* RhPS (P213): PET-OMAD-S (machine-learned potential) shear modulus (Hill average) 104.8 GPa, Young's modulus (Hill average) 259.7 GPa, elastic constant C11 349.0 GPa, elastic constant C12 74.32 GPa, elastic constant C44 87.37 GPa, Poisson's ratio (Hill average) 0.239
* BaAg2AlS4 (I222, orthorhombic): PET-OMAD-S (machine-learned potential) shear modulus (Hill average) 24.47 GPa, Young's modulus (Hill average) 64.02 GPa, Poisson's ratio (Hill average) 0.308, longitudinal speed of sound in a polycrystal 4.300 km/s, transverse speed of sound in a polycrystal 2.264 km/s, elastic Debye temperature 268.6 K